Calculated properties

Compound; Case; Method; Remark; TS Mo···O distance (bond cleavage) [Å]; q_Bader(ads) at the TS [e]; ZPE(TS) − ZPE(reactant state) [eV]
dissociation of adsorbed MoO₂Br₂ into adsorbed MoOBr₂ and O on CO-precovered Mo(110) (10.7 CO per nm²); surface cell area 1.12 nm²; rev-vdW-DF2; "the saddle has no imaginary mode on a rigid slab; further bonds break past the saddle"; 2.69; -1.09; 0.01